[RPBE on rescaled PBEsol geometries] ruthenium in P63/mmc, atomic sulfur adsorbed on the (0001) surface, unreconstructed, B-type step (close-packed, triangular microfacet) of vicinal (01-19), terraces averaging 10.5 Å, steps alternating A and B, S at the step every 8.1 Å along it, bound to 1 Ru at the foot of the step, 2 Ru in the terrace and 2 Ru at the edge (remark: not checked against measurements): ΔE vs. lowest-energy terrace site = 0.19 eV
[RPBE on rescaled PBEsol geometries] Rh in Fm-3m, adsorbed atomic H on the (111) surface, unreconstructed, with the B step (close-packed, with a triangular microfacet), on the vicinal (332) surface with terraces 12.3 Å wide, one H per 8.0 Å of step, with H at the step, in an hcp hollow, bonded to 1 Rh of the step's edge and 2 Rh of the terrace (remark: not checked against measurements): ΔE vs. lowest-energy terrace site = 0.08 eV
[r2SCAN+rVV10 on rescaled PBEsol geometries] nickel monoaluminide in Pm-3m, atomic nitrogen adsorbed on the (110) surface, unreconstructed vicinal (5 4 -1) surface, steps along [1-11], 10.5 Å terraces, one N per 9.9 Å of step, N at the step bonded to 1 step-edge Al, 1 terrace Al, 1 step-foot Ni and 1 step-foot Al (remark: not checked against measurements): ΔE vs. lowest-energy terrace site = -0.21 eV
[RPBE on rescaled PBEsol geometries] titanium nitride in Fm-3m, atomic chlorine adsorbed on the (100) surface, Cl adsorbed at the step and coordinated to 1 Ti at its edge and 1 Ti at its base, on unreconstructed stepped (501) with 10.5 Å terraces and steps parallel to [010], one Cl every 8.4 Å along the step (remark: not checked against measurements): ΔE vs. lowest-energy terrace site = -0.74 eV